Simulation summary

DFT-r2SCAN gives Bi(S) in Cd3STe2 (P3m1, trigonal) (sublattice concentration 1/4) a net spin magnetisation per cell of 1 μ_B and a highest spin magnetic moment among all atomic sites of 0.307 μ_B.
MS0 gives UOSe(100) (P4/nmm, tetragonal) (7.6 Å thick layer) (remark: doubtful) a vacuum work function of 4.18 eV.
EAM (force field) predicts that Pd2Cu4Ag (Cm, monoclinic) has a mean atomic volume of 13.7 Å^3/atom.
DFT-PBEsol gives neutral Va(S) (2-fold site) in MnBi2GeS6 (R3, rhombohedral) (30-atom simulation cell) (remark: not the ground state) a net spin magnetisation per cell of 11 μ_B and a highest spin magnetic moment among all atomic sites of 3.333 μ_B.
DFT-r2SCAN gives B4P3Sb (I-42m, tetragonal) an average electron effective mass of 0.30 m0.
PET-OMat-S (machine-learned potential) predicts that SrPb3TiVO8 (Amm2, orthorhombic) has a maximum phonon frequency at Γ (simulation cell) of 741.3 cm⁻¹.
HSE06+D3(BJ) gives a sheet of TiMo2S5Se (Cm) (2 layers) a calculated E_gap of 0.46 eV.
GAM gives Li2TiN2(11-20) (P-3m1, trigonal) (9.1 Å thick layer) an IP of 3.65 eV.
BEEF-vdW gives Pd2In(110) (C2/m, monoclinic) (14.7 Å thick layer) (remark: doubtful: it includes the strain energy of another functional's geometry) an E_surf of 1.24 J/m2.
DFT-r2SCAN gives Sc4IrCu2In (R-3m, rhombohedral) a DOS within ~0.2 eV of EF of 0.579 states/eV per atom.
DFT (LDA) gives Ga(Zn) in ZnAl3 (C2/m, monoclinic) (sublattice concentration 1/9) a DOS within ~0.4 eV of EF of 0.368 states/eV per atom.
optPBE-vdW predicts that NiNbO4(100) (C2/m, monoclinic) (11.4 Å thick layer) has a DOS within ~0.2 eV of EF of 0.252 states/eV per atom, a spin polarization ratio near the Fermi energy of 21.94 % and a highest spin magnetic moment among all atomic sites of 1.164 μ_B.
DFT-PBEsol gives a neutral Al vacancy (11-fold site) in HfCoAl5 (P4/mmm) (28-atom cell, from the pure elements) a ΔEf of 2.01 eV.
DFT-r2SCAN predicts that V2Pd3(110) (I4/mmm, tetragonal) (7.6 Å thick layer) (remark: doubtful) has a mean nearest-neighbour (NN) spacing of 2.643 angstrom, a distance between the top and bottom atomic planes of the slab of 5.899 angstrom and a separation of the closest pair of atoms of 2.613 angstrom.
r²SCAN+SOC gives TaNb2Mo9 (Immm, orthorhombic) a DOS within ~0.4 eV of EF of 0.491 states/eV per atom.
r²SCAN+rVV10 gives La4N2O3(010) (C2/m, monoclinic) (7.3 Å thick layer) an IP of 3.11 eV.